[r2SCAN] amorphous oxide with a metal composition of In:Ga:Zn = 3:1:1, In atom (bonded to 6 O; 3.28 Å from the defect) at an O vacancy holding two H (charge 0; as two H on metals; the missing O was bonded to 1 In and 2 Ga; nearest metals Ga at 2.0 Å, Ga at 2.2 Å, In at 2.7 Å, In at 3.4 Å and In at 3.6 Å) (remark: not checked against measurements; a learned potential made the glass; with the core hole its sign may differ): In 1s XPS binding energy shift (initial-state approximation) referenced to the mean of all In sites in the defect-free film = -0.16 eV, initial-state chemical shift of the In 1s XPS binding energy from the same atom's defect-free value = 0.30 eV
[r2SCAN] amorphous indium-zinc oxide (2:1 In:Zn), In atom (with a share of the trapped electrons; neighbours O at 2.11, 2.25, 2.31 and 2.43 Å; nearest metal In at 2.78 Å; 1.88 Å from the defect) at an O vacancy (charge 0; the missing O was bonded to 3 In; nearest metals In at 1.9 Å, In at 2.0 Å, In at 2.5 Å, Zn at 3.0 Å and Zn at 3.1 Å) (remark: not checked against measurements; a learned potential made the glass; with the core hole its sign may differ): In 1s XPS binding energy shift (initial-state approximation) referenced to the mean of all In sites in the defect-free film = 0.62 eV, initial-state chemical shift of the In 1s XPS binding energy from the same atom's defect-free value = 0.31 eV
[r2SCAN] amorphous oxide with a metal composition of In:Ga:Zn = 3:2:1, In atom (bonded to 6 O; 3.87 Å from the defect) at interstitial H (charge -1; as a hydroxyl; nearest metals Ga at 2.4 Å, In at 2.8 Å, In at 3.0 Å, In at 3.2 Å and Ga at 3.2 Å) (remark: not checked against measurements; a learned potential made the glass; it may ionize in a larger cell; metals trap two of the electrons, and in HSE06 such forms are almost never as stable as charge +1; includes a lasting rearrangement of the glass; without the cell's charged background, about 0.2 eV higher per unit of positive charge; with the core hole its sign may differ): In 1s XPS binding energy shift (initial-state approximation) referenced to the mean of all In sites in the defect-free film = 0.00 eV, initial-state chemical shift of the In 1s XPS binding energy from the same atom's defect-free value = 0.02 eV
[r2SCAN] amorphous InGaZnO4 cooled from the melt at 3 K/ps, In atom (bonded to 6 O; to 7 O without the defect; 2.60 Å from the defect) at interstitial H (charge +1; as a hydroxyl; nearest metals In at 2.6 Å, In at 2.6 Å, In at 2.6 Å, Zn at 2.7 Å and Zn at 3.0 Å) (remark: not checked against measurements; a learned potential made the glass; without the cell's charged background, about 0.2 eV higher per unit of positive charge; with the core hole its sign may differ): In 1s XPS binding energy shift (initial-state approximation) referenced to the mean of all In sites in the defect-free film = 0.50 eV, initial-state chemical shift of the In 1s XPS binding energy from the same atom's defect-free value = 0.02 eV
[r2SCAN] amorphous indium-gallium oxide (2:1 In:Ga), In atom (bonded to 6 O; 2.73 Å from the defect) at interstitial H (charge +1; as a hydroxyl; nearest metals In at 2.5 Å, In at 2.7 Å, In at 2.7 Å, In at 2.8 Å and In at 2.9 Å) (remark: not checked against measurements; a learned potential made the glass; without the cell's charged background, about 0.2 eV higher per unit of positive charge; with the core hole its sign may differ): In 1s XPS binding energy shift (initial-state approximation) referenced to the mean of all In sites in the defect-free film = 0.23 eV, initial-state chemical shift of the In 1s XPS binding energy from the same atom's defect-free value = 0.19 eV
[r2SCAN] amorphous indium-zinc oxide (5:1 In:Zn), In atom (bonded to 4 O; to 5 O without the defect; 3.39 Å from the defect) at an O vacancy (charge +2; the missing O was bonded to 2 In and 1 Zn; nearest metals Zn at 2.1 Å, In at 2.5 Å, In at 2.5 Å, Zn at 2.6 Å and In at 3.4 Å) (remark: not checked against measurements; a learned potential made the glass; without the cell's charged background, about 0.2 eV higher per unit of positive charge; with the core hole its sign may differ): In 1s XPS binding energy shift (initial-state approximation) referenced to the mean of all In sites in the defect-free film = 0.24 eV, initial-state chemical shift of the In 1s XPS binding energy from the same atom's defect-free value = -0.12 eV
[r2SCAN] amorphous indium-zinc oxide (1:2 In:Zn), In atom (bonded to 5 O; 2.86 Å from the defect) at an O vacancy (charge +2; the missing O was bonded to 1 In and 3 Zn; nearest metals Zn at 2.0 Å, Zn at 2.1 Å, Zn at 2.5 Å, In at 2.8 Å and In at 2.9 Å) (remark: not checked against measurements; a learned potential made the glass; includes a lasting rearrangement of the glass; without the cell's charged background, about 0.2 eV higher per unit of positive charge; with the core hole its sign may differ): In 1s XPS binding energy shift (initial-state approximation) referenced to the mean of all In sites in the defect-free film = 0.21 eV, initial-state chemical shift of the In 1s XPS binding energy from the same atom's defect-free value = -0.06 eV
[r2SCAN] amorphous oxide with a metal composition of In:Ga:Zn = 2:1:3, In atom (neighbours O at 2.09, 2.21, 2.21, 2.23 and 2.37 Å; H at 1.88 Å; nearest metal Zn at 2.95 Å; 1.88 Å from the defect) at an O vacancy holding one H (charge -1; as H on metal; the missing O was bonded to 2 In, 1 Ga and 1 Zn; nearest metals In at 2.0 Å, In at 2.2 Å, Zn at 2.5 Å, Ga at 3.0 Å and Zn at 3.1 Å) (remark: not checked against measurements; a learned potential made the glass; metals trap two of the electrons, and in HSE06 such forms are almost never as stable as charge +1; without the cell's charged background, about 0.2 eV higher per unit of positive charge; with the core hole its sign may differ): In 1s XPS binding energy shift (initial-state approximation) referenced to the mean of all In sites in the defect-free film = 0.24 eV, initial-state chemical shift of the In 1s XPS binding energy from the same atom's defect-free value = 0.29 eV